[r²SCAN] monoclinic ZrO2 in #14, Tc_Zr, spin magnetic moments of 2 and 3 μB in charge states +1 and 0, respectively (remark: such values missed their lab check): relaxation energy (charge +1, from the geometry of charge 0) = 1.16 eV, Huang Rhys factor (charge +1, from the geometry of charge 0) = 28, effective phonon energy (charge +1, along the +1/0 configuration coordinate) = 36 meV, relaxation energy (charge 0, from the geometry of charge +1) = 1.39 eV, Huang Rhys factor (charge 0, from the geometry of charge +1) = 44, effective phonon energy (charge 0, along the +1/0 configuration coordinate) = 27 meV
[HSE06] ordered Hf0.5Zr0.5O2 in #7, V_O–Sc_Hf complex, at an O site coordinated by 2 Hf and 2 Zr (mean distance 2.19 Å), magnetic moment 1 μB in charge state -2 and 0 μB in charge state -3, metastable configuration in charge state -3 (remark: the pair isn't bound at some charges; such values missed their lab check): relaxation energy (charge -2, from the geometry of charge -3) = 0.74 eV, Huang Rhys factor (charge -2, from the geometry of charge -3) = 17, effective phonon energy (charge -2, along the -2/-3 configuration coordinate) = 33 meV, relaxation energy (charge -3, from the geometry of charge -2) = 0.62 eV, Huang Rhys factor (charge -3, from the geometry of charge -2) = 14, effective phonon energy (charge -3, along the -2/-3 configuration coordinate) = 32 meV
[HSE06] InGaZnO4 in #10, N_O–Li_Zn complex, cation-ordered structure, O site coordinated by 2 Ga + 2 Zn, average distance 2.03 Å, total magnetic moment 2 μB for q = +2 and 1 μB for q = +1, metastable configuration for q = +2 (remark: one charge is never the lowest (negative U); such values missed their lab check): relaxation energy (charge +2, from the geometry of charge +1) = 1.28 eV, Huang Rhys factor (charge +2, from the geometry of charge +1) = 50, effective phonon energy (charge +2, along the +2/+1 configuration coordinate) = 22 meV, relaxation energy (charge +1, from the geometry of charge +2) = 1.57 eV, Huang Rhys factor (charge +1, from the geometry of charge +2) = 51, effective phonon energy (charge +1, along the +2/+1 configuration coordinate) = 27 meV
[DD-r²SCAN] 3C-SiC, Mn_Si, spin magnetic moments of 3 and 4 μB in charge states 0 and -1, respectively (remark: such values missed their lab check): relaxation energy (charge 0, from the geometry of charge -1) = 0.32 eV, Huang Rhys factor (charge 0, from the geometry of charge -1) = 4.5, effective phonon energy (charge 0, along the 0/-1 configuration coordinate) = 62 meV, relaxation energy (charge -1, from the geometry of charge 0) = 0.35 eV, Huang Rhys factor (charge -1, from the geometry of charge 0) = 4.7, effective phonon energy (charge -1, along the 0/-1 configuration coordinate) = 67 meV
[r²SCAN] hexagonal La2O3, Ti_La, total magnetic moment 1 μB for q = 0 and 0 μB for q = -1, metastable configuration at q = -1 (remark: from an extrapolated curve; such values missed their lab check): relaxation energy (charge -1, from the geometry of charge 0) = 0.79 eV, Huang Rhys factor (charge -1, from the geometry of charge 0) = 25
[DD-r²SCAN] bixbyite In2O3, Co_In, on In bonded to 6 O at 2.18 Å on average, magnetization 3 μB per cell at charge +1 and 4 μB per cell at charge 0, not the lowest-energy form at charge +1 (remark: such values missed their lab check): relaxation energy (charge +1, from the geometry of charge 0) = 0.67 eV, Huang Rhys factor (charge +1, from the geometry of charge 0) = 18, effective phonon energy (charge +1, along the +1/0 configuration coordinate) = 31 meV, relaxation energy (charge 0, from the geometry of charge +1) = 1.03 eV, Huang Rhys factor (charge 0, from the geometry of charge +1) = 30, effective phonon energy (charge 0, along the +1/0 configuration coordinate) = 31 meV
[HISS] alpha-quartz SiO2, C_Si–Al_Si complex, spin magnetic moments of 1 and 0 μB in charge states 0 and -1, respectively (remark: such values missed their lab check): relaxation energy (charge 0, from the geometry of charge -1) = 1.95 eV, relaxation energy (charge -1, from the geometry of charge 0) = 2.71 eV
[r²SCAN] rhombohedral LaAlO3 in #167, V_Al, spin magnetic moments of 1 and 0 μB in charge states -2 and -3, respectively (remark: one charge is never the lowest (negative U); from an extrapolated curve; such values missed their lab check): relaxation energy (charge -2, from the geometry of charge -3) = 0.39 eV, Huang Rhys factor (charge -2, from the geometry of charge -3) = 7.0